First-principles data

crystal  space group  system  expt.  method  remark  vL (polycrystal) [km s⁻¹]  S-wave velocity of the polycrystalline material [km s⁻¹]  elastic Debye temperature θD [K]
Rh₇Zn  Fm3̄m, #225  -  -  GGA-PBEsol  -  6.138  3.397  473.6
HfPt₇  Fm3̄m, #225  -  -  PET-OMAD-S (machine-learned potential)  -  4.140  1.953  263.2
BaTiSe₃  Pm3̄m, #221  -  -  MACE-MPA-0 (machine-learned potential)  -  3.822  1.976  222.6
K₂PdS₂  Pbam, #55  -  -  r2SCAN meta-GGA  -  4.230  2.287  261.9
Bi₄SiSe₈  F4̄3m, #216  -  -  SevenNet-0 (machine-learned potential)  -  2.224  0.807  86.44
rock salt InP  Fm3̄m, #225  -  InP (F-43m): longitudinal speed of sound = 5.13 km/s; InP (cubic, F-43m): Debye temperature = 420 K (300 K); InP (zincblende, F-43m): transverse speed of sound = 3.103 km/s (300 K, one of two shear modes)  GFN1-xTB (tight binding)  -  5.278  2.907  354.9
ordered W₀.₂₅Mo₀.₇₅  Fm3̄m, #225  external pressure of 5 GPa  -  HSE06 hybrid DFT  -  6.451  3.534  472.9
Sc₂Nb₂O₇  Fd3̄m, #227  -  -  MACE-MPA-0 (machine-learned potential)  -  7.427  3.617  536.1
MnCr₄Al  F4̄3m, #216  -  -  PET-OMat-S (machine-learned potential)  -  6.648  3.473  499.8
Co₃CuN  Pm3̄m, #221  -  -  DFT-LDA  doubtful  6.660  3.477  546.3
TaPt₂  Fd3̄m, #227  -  -  r2SCAN meta-GGA  doubtful  4.805  2.556  334.5
Au₇Co  Fm3̄m, #225  using the Ir₇Co cell parameters  -  SevenNet-l3i5 (machine-learned potential)  -  4.640  1.782  248.6
TiTa₃  Fm3̄m, #225  -  -  SevenNet-l3i5 (machine-learned potential)  -  3.724  1.072  139.1
Cr3Ni  Pm-3n  -  -  PET-OMat-S (machine-learned potential)  -  6.475  3.314  492.4
TiWMoCo5  Amm2  -  -  GGA-PBEsol  -  5.782  2.694  395.5
Ti5Ru3  Im-3m  -  -  PET-OMat-S (machine-learned potential)  -  5.735  2.763  374.6
YReNi₄  F4̄3m, #216  -  -  PET-OMat-S (machine-learned potential)  -  4.425  1.844  259.6
MnTiSb₂  P3̄m1, #164  using the MnHfSb₂ cell parameters  -  GGA-PBEsol  -  4.138  2.468  293.2
L12-ordered AgCu₃  -  -  -  GGA-PBEsol  -  4.757  2.294  329.0
TaIr₇  Fm3̄m, #225  -  -  GFN1-xTB (tight binding)  -  4.526  2.667  359.0
PtTi  P2₁3, #198  using the PtAl cell parameters  -  PET-OMat-S (machine-learned potential)  -  4.622  1.355  187.2
ZrMnCoSn  F4̄3m, #216  -  -  PET-OMat-S (machine-learned potential)  -  5.490  3.139  417.2
TiTaFeRh  F-43m  -  -  MACE-MPA-0 (machine-learned potential)  -  4.715  1.963  268.9
TiTa15  Pm-3m  -  -  PET-OMat-S (machine-learned potential)  -  3.776  1.432  184.0